compound & space group & system & theory & density of states within about 0.4 eV of the Fermi level [states/eV per atom] \\
\hline
intermetallic CaIrGaSn & Cmc2$_1$ & bismuth dopant on a tin site (Bi$_\text{Sn}$), 1-in-8 replacement & r2SCAN & 0.417 \\
ordered W$_{0.5}$Mo$_{0.5}$ & Amm2 & - & r2SCAN & 0.545 \\